First-principles data

When NiCo2Ti in P4/mmm, #123 ((100) biaxial strain, ε = +1.6%) is calculated with DFT-PBEsol, the V/N is 11.3 Å3/atom.
When HfZr2N3 in P-3m1, #164 is calculated with MACE-MPA-0 (machine-learned potential) (remark: without LO-TO splitting), the highest Γ-point phonon frequency is 481 cm⁻¹.